We ran HSE06 on Ag₂ZnO₄ (I4₁/a) and found that its optical dielectric constant is 8.28, its index of refraction is 2.88, its birefringence is 0.499, its normal-incidence reflectance below the band gap is 0.234 and its electronic polarisability is 13.7 Å³ per formula unit.

We ran r2SCAN on double perovskite Sr₂SmSbO₆ and found that its E_f is -2.9 eV per atom.

When Mg2TeSe (P3m1) is calculated with r2SCAN+rVV10, the specific isochoric heat capacity cv at T = 298 K is 0.363 kJ/(kg K).

We ran r2SCAN + spin-orbit coupling on electrons in Ba2CaWO6 (C2/m) and found that its Seebeck coefficient at 600 K and a carrier concentration of 1e+18 cm⁻³ is -695 μV/K, its Seebeck coefficient at 600 K and a carrier concentration of 1e+19 cm⁻³ is -497 μV/K, its Seebeck coefficient at 600 K and a carrier concentration of 1e+20 cm⁻³ is -302 μV/K and its Seebeck coefficient at 600 K and a carrier concentration of 1e+21 cm⁻³ is -130 μV/K.

When holes in Pb3Zn3(TeO6)(PO4)2 (P321) is calculated with r2SCAN + spin-orbit coupling (remark: The holes are so heavy that they may hop rather than move in bands, which the calculation assumes), the Seebeck coefficient at room temperature and a carrier concentration of 1e+18 cm⁻³ is 734 μV/K, the Seebeck coefficient at room temperature and a carrier concentration of 1e+19 cm⁻³ is 535 μV/K, the Seebeck coefficient at room temperature and a carrier concentration of 1e+20 cm⁻³ is 338 μV/K and the Seebeck coefficient at room temperature and a carrier concentration of 1e+21 cm⁻³ is 145 μV/K.

When Lu₃IrO₇ (P2₁/m) is calculated with r2SCAN, the magnetization M is 0.0 μB/atom.

When electrons in IrGeP (Pmn2₁) is calculated with HSE06 + spin-orbit coupling, the highest power factor normalised by the relaxation time at room temperature is 8.7 ×10¹⁰ W/(m K² s), the highest power factor normalised by the relaxation time at 600 K is 24 ×10¹⁰ W/(m K² s) and the highest power factor normalised by the relaxation time at 900 K is 42 ×10¹⁰ W/(m K² s).

When BaSrTi₂O₆ (P4/mmm) is calculated with r2SCAN (remark: has imaginary modes), the optical dielectric constant is 5.84, the index of refraction is 2.42, the birefringence is 0.002, the normal-incidence reflectance below the band gap is 0.172, the electronic polarisability is 18.2 Å³ per formula unit and the ωLO,max is 778 1/cm. When Ba0.5Sr0.5TiO3 (alloy, Pm-3m) is measured, the electronic permittivity is 5.43 (298 K, square of refractive index, film deposited at 25% OMR, refractive index squared). When Ba0.5Sr0.5TiO3 (alloy, perovskite, Pm-3m) is measured, the refractive index is 2.19 (film, at 850 nm, average over 800-900 nm, Swanepoel envelope).

When SrBiCuOSe₂ (P2₁/m) is calculated with r2SCAN, the theoretical lowest direct bandgap including spin-orbit interaction is 0.94 eV.

When Zr₅Ir₃ (P6₃/mcm) is calculated with r2SCAN, the highest phonon energy ħω_max is 35 meV.

We ran r2SCAN on La2OS2 (Pnma) and found that its static εr is 19.

We ran r2SCAN on LiB(OH)₄ (Pbca) (T = 300 K) and found that its frequency ω at which the normalized cumulative κL of 100 nm grains reaches 50% is 69 1/cm and its frequency ω at which the normalized cumulative κL of 100 nm grains reaches 90% is 172 1/cm.